DFT results

At the DFT-PBEsol level, Ni3Al4 (C2/m) shows an energy of formation of -0.41 eV per atom.
According to DFT-PBEsol, ordered Sn<sub>0.25</sub>Si<sub>0.75</sub> (P3m1) has a volume of 23.3 Å³ per atom.
According to MACE-MPA-0+D3(BJ) (machine-learned potential), the (11-20) AgLaO<sub>2</sub> surface (P6<sub>3</sub>/mmc) (5.8 Å film) has a surface energy of 0.99 J/m².
According to DFT-PBE, the (11-20) ordered InP<sub>0.5</sub>As<sub>0.5</sub> surface (R3m) (8.6 Å film) has an electron affinity of 4.07 eV.
At the DFT-PBE level, the (001) rocksalt hafnium nitride surface (20.4 Å film) shows a work function of 2.29 eV. When HfN (Fm-3m) is measured, the work function is 3.7 eV.
According to HSE06@PBE, the (11-20) surface of InAlO3 (R3c) (7.7 Å film) has a theoretical smallest direct gap of 3.308 eV.
At the PW91 level, Ge<sub>2</sub>Mn<sub>6</sub>Si<sub>3</sub>SnY (P-6m2) shows a net moment of 0.87 μB per atom.
According to DFT-PBE, the (110) surface of vacancy-ordered double perovskite Cs2PbCl6 (Fm-3m) (15.3 Å film) has a surface energy of 0.07 J/m².
According to DFT-PBE, the (11-20) ordered ZnS<sub>0.5</sub>Se<sub>0.5</sub> surface (P3m1) (5.9 Å film) has an ionization potential of 6.07 eV.
According to DFT (LDA), the (001) cadmium oxide surface (Fm-3m) (11.7 Å film) has a density of states within about 0.2 eV of the Fermi level of 0.054 states/eV per atom.
According to r²SCAN+D4, a sheet of Bi3SbS2TeSe3 (Cm) (1 layer) (remark: doubtful) has an electron affinity of 5.05 eV.
At the PET-MAD-S 1.6 (machine-learned potential) level, In2SbAs (I-42d) shows a volume of 25.0 Å³ per atom.